Sr3Zn2Ge2 [C2/m, #12]; r²SCAN; CIELAB lightness L* 73; a* -1; b* value 4; colour coordinate C* (CIELAB) 4
Pd5Ga6 [Immm, #71]; r²SCAN; average Bader volume of Pd 17.3 Å3; average Bader volume of Ga 13.6 Å3
NpIrAl4Si2 [P4/mmm, #123]; r²SCAN; electron occupation of the 6d subshell per neptunium atom 2.4; centroid of the occupied Np 6d PDOS (EF = 0) -3.60 eV; electron occupation of the 5f subshell per neptunium atom 4.3; centroid of the occupied Np 5f PDOS (EF = 0) -1.01 eV; electron occupation of the 5d subshell per iridium atom 8.3; centroid of the occupied Ir 5d PDOS (EF = 0) -3.66 eV
delafossite-type CuNbN2; r²SCAN; bulk modulus B 211 GPa
Y3Au4Si4 [Immm, #71]; r²SCAN; N_4d(EF) of Y in states/(eV·Y atom) 0.59; N_5d(EF) of Au in states/(eV·Au atom) 0.081; N_3p(EF) of Si in states/(eV·Si atom) 0.20
Co7(HPO4)4(PO4)2 [P-1, #2]; HSE06; largest sphere-integrated Co moment magnitude 2.66 μB
C4H14CaN2O7 [P-1, #2]; r2SCAN+SOC; VB spin splitting 0.00 meV; valence-band spin-splitting constant 0.00 eV Å; conduction-band spin splitting 0.00 meV; spin-splitting parameter α of the conduction band 0.00 eV Å
WICl3 [C2/c, #15]; r2SCAN+U+rVV10; electron density-of-states effective mass 6.9 mₑ; NC (300 K) 4.6e+20 cm^-3; energy separation to the next conduction band of the same spin 0.02 eV; hole mass 6.3 mₑ; effective hole mass for density of states calculations 4.6 mₑ; effective valence band density of states (300 K) 2.5e+20 cm^-3
Ti3Rh2Pt [P4/mmm, #123]; r²SCAN; plasma energy 4.11 eV; square root of the mean-square Fermi velocity 3.24 ×10⁵ m/s; ρλ 10.5 ×10⁻¹⁶ Ω m²; lowest plasma frequency ωp 4.06 eV; max. plasma freq. 4.19 eV; resistivity × MFP along the best axis 10.5 ×10⁻¹⁶ Ω m²
La3AsS2 [Immm, #71]; r2SCAN+rVV10; single-crystal elastic constant C44 27.9 GPa; single-crystal elastic constant C55 85.3 GPa; single-crystal elastic constant C66 28.9 GPa
Ag2ZrSeS2 [C2/m, #12]; r²SCAN; electron density-of-states effective mass 3.2 mₑ; NC (300 K) 1.4e+20 cm^-3; CB1–CB2 separation 0.21 eV; hole mass 0.80 mₑ; effective hole mass for density of states calculations 1.6 mₑ; effective valence band density of states (300 K) 4.9e+19 cm^-3
CoPd2Pt [P4/mmm, #123]; r²SCAN; N(EF) including spin-orbit coupling 0.96 per eV per atom
P2S7 [P-1, #2]; r2SCAN+rVV10; bulk-to-shear modulus ratio 1.46; longitudinal wave velocity 3.35 km/s; shear-wave speed cs 2.00 km/s; average sound velocity 2.22 km/s; Debye temperature (ΘD) 229 K; minimum lattice contribution to the thermal conductivity 0.49 W/m-K
Ba2Mo3O10 [C2/m, #12]; r2SCAN+U; largest spin magnetic moment in an atom-centered sphere 0.51 μB
Ba2Ni3As4 [Fmmm]; r²SCAN (remark: metallic, and in good metals electrons carry most of the heat); bulk-to-shear modulus ratio 2.55; longitudinal wave velocity 3.29 km/s; shear-wave speed cs 1.67 km/s; average sound velocity 1.87 km/s; Debye temperature (ΘD) 197 K; minimum lattice contribution to the thermal conductivity 0.46 W/m-K
CaCu2Au4 [I4/mmm, #139]; r²SCAN; N_3d(EF) of Ca in states/(eV·Ca atom) 0.26; N_3d(EF) of Cu in states/(eV·Cu atom) 0.18; N_5d(EF) of Au in states/(eV·Au atom) 0.068
Ni14GaSn [P4/mmm, #123]; r²SCAN; calculated band gap 0.0 eV
HfPdAu2 [Pmmn, #59]; r²SCAN; size of the Pd NMR quadrupolar coupling CQ 118 MHz; max. NQR freq. (Pd) 31.3 MHz
RbAgF4 [I4/mcm, #140]; r²SCAN; average Bader volume of Rb 25.3 Å3; average Bader volume of Ag 15.6 Å3; average Bader volume of F 16.3 Å3
barium disulfide (BaS2) [Immm, #71]; r2SCAN+rVV10; size of the S NMR quadrupolar coupling CQ 46.1 MHz; max. NQR freq. (S) 23.1 MHz
K3Ca2US6 [C2/m, #12]; r2SCAN+rVV10; electron effective mass along b 6.3 mₑ; electron effective mass at 2° from the a axis 7.6 mₑ; effective electron mass at 2° to the ab-plane normal 12 mₑ
zinc orthosilicate-III [Pnma, #62]; r2SCAN shifted to the HSE06 gap; a-axis refractive index at 589 nm 1.69; n (E ∥ b, λ = 589 nm) 1.71; refractive index nc at 589 nm 1.70 [experiment: Zn2SiO4 (willemite, R-3): refractive index 1.694 (single crystal, at 589 nm, in the basal plane, 298 K), refractive index 1.719 (single crystal, at 589 nm, along c)]
Co2Ni [Immm, #71]; r2SCAN+SOC; Co orbital moment for magnetization along the c axis 0.084 μB; Ni orbital moment for magnetization along the c axis 0.038 μB; m_orb(Co) for M ∥ b 0.075 μB; m_orb(Ni) for M ∥ b 0.043 μB
Sc5Au4In [P4/mmm]; r²SCAN; DOS at EF 0.63 per eV per atom
Sr6RhAu [C2/m, #12]; r2SCAN+rVV10; real part of the relative permittivity at 633 nm -6.8; imaginary part of the dielectric constant at a wavelength of 633 nm 8.6
Ba2SnBi3 [Pnma]; r2SCAN+rVV10; N_5d(EF) of Ba in states/(eV·Ba atom) 0.20; N_5s(EF) of Sn in states/(eV·Sn atom) 0.081; N_5p(EF) of Sn in states/(eV·Sn atom) 0.29; N_6s(EF) of Bi in states/(eV·Bi atom) 0.021; N_6p(EF) of Bi in states/(eV·Bi atom) 0.34
difluorochlorine(III) tetrafluoroborate ((ClF2)(BF4)) [P2_1/c, #14]; r2SCAN+rVV10; electron occupation of the 2p subshell per boron atom 0.8; DOS-weighted average of E − E_VBM over occupied B 2p states -4.42 eV; electron occupation of the 3p subshell per chlorine atom 3.4; DOS-weighted average of E − E_VBM over occupied Cl 3p states -4.51 eV; electron occupation of the 2p subshell per fluorine atom 5.4; DOS-weighted average of E − E_VBM over occupied F 2p states -2.85 eV
Y6Zn5Ge [Cmmm, #65]; r²SCAN; abs. cross section per particle volume (small sphere in water, 400–700 nm) 15 μm²/μm³; abs. cross section per particle volume (small sphere in water, 700–1350 nm) 4.6 μm²/μm³
Ti2TaRu [P4/mmm, #123]; r²SCAN; mean imaginary dielectric constant ε₂ due to interband transitions at wavelengths of 800 to 2500 nm 33
SbSe [Imm2, #44]; r2SCAN+rVV10; DOS at EF 0.035 per eV per atom
C22H38O6 [P1, #1]; r2SCAN+rVV10; CB effective mass me* at 7° from the a* direction 2.0 mₑ; me* at 4° from b 11 mₑ
Cu3InCr8S16 [R3m, #160]; r²SCAN (remark: metallic, and in good metals electrons carry most of the heat); bulk-to-shear modulus ratio 2.38; longitudinal wave velocity 5.97 km/s; shear-wave speed cs 3.10 km/s; average sound velocity 3.47 km/s; Debye temperature (ΘD) 397 K; minimum lattice contribution to the thermal conductivity 1.0 W/m-K